Simulation summary

SevenNet-l3i5 (machine-learned potential) predicts that the Au2In3Sn(10-11) surface (R-3m) (12.0-Å-thick slab) has a surface formation energy of 0.40 J/m².

DFT (PBE) gives the (001) surface of Ta (Im-3m) (13.1 Å film) (remark: doubtful: it includes the strain energy of another functional's geometry) a surface formation energy of 2.49 J/m². In the lab, Ta (Im-3m) shows a mean surface energy of 2.5 J/m² (solid-vapor, at the melting point).

PET-OMat-S (machine-learned potential) gives the RhPb2(101) surface (I4/mcm) (4.4-Å-thick slab) a surface formation energy of 0.56 J/m².

PET-OMAD-S (machine-learned potential) gives the ordered Cd0.8Zn0.2S0.4Se0.6(100) surface (Imm2) (8.3-Å-thick slab) a surface formation energy of 0.36 J/m².

PET-MAD-S 1.6 (machine-learned potential) gives the CsCl-type ruthenium aluminide(110) surface (10.5-Å-thick slab) a surface formation energy of 2.45 J/m².

DFT (PBEsol) gives the (11-20) surface of InGaS3 (R3c) (12.7 Å film) (remark: doubtful: the cells may differ in a second way, such as a distortion that only some of them made, so their differences needn't come from the stated change) a surface formation energy of 0.26 J/m².

EAM (force field) predicts that the NiCu5(010) surface (Cmmm) (5.3-Å-thick slab) has a surface formation energy of 1.50 J/m².

DFT (PBE) predicts that the (100) surface of CoAuGe2 (Pmn21) (5.5 Å film) has a surface formation energy of 0.94 J/m².

PET-OMAD-S (machine-learned potential) gives the Ta2WMo2(010) surface (Fmmm) (9.1-Å-thick slab) a surface formation energy of 2.90 J/m².

PET-OMat-S (machine-learned potential) gives a (010)-oriented surface of Ta2O5 (tantala) (Cmmm) (13.0-Å-thick slab) a surface formation energy of 0.63 J/m².

r2SCAN meta-GGA predicts that the Ga2AlAs3(010) surface (Imm2) (6.0-Å-thick slab) has a surface formation energy of 0.76 J/m².

LDA (VWN) gives the CdIn(110) surface (P4/nmm) (8.9-Å-thick slab) (remark: doubtful: it includes the strain energy of another functional's geometry) a surface formation energy of 0.64 J/m².